First-principles data

## (01-12)-oriented trigonal CuZrS2 surface [P3m1, No. 156]
r²SCAN results
surface energy σ: 0.42 J m⁻²

## MgTiS2Cl2 [P-3m1]
rev-vdW-DF2 results
volume: 20.7 Å^3/atom

## Ni3InIO8 [R-3m], start: HSE06
spin-polarised G₀W₀@HSE06 results
energy of the lowest unoccupied d state relative to the CBM (G0W0 on HSE06): 2.40 eV

## monoclinic Ti2V9O12 [C2, No. 5]
r2SCAN+U results
K0: 162 GPa